Calculated properties

crystal, space group, system, measured, functional, remark, static εr
tetragonal K2HgSiSe4, I-42m, -, -, DFT (PBEsol), -, 11.0
CaF2, Fm-3m, +1.12% shear strain between [110] and [001], unstrained CaF2 (Fm-3m): static permittivity = 6.85 (audio frequency), DFT (r2SCAN), -, 7.2
tetragonal Ta2SbAsO10, P-4, -, -, DFT (PBEsol), doubtful: two programs disagree under PBEsol, 24.8
Cs2K2Na3LiTe4, Fmm2, -, -, DFT (r2SCAN), -, 9.3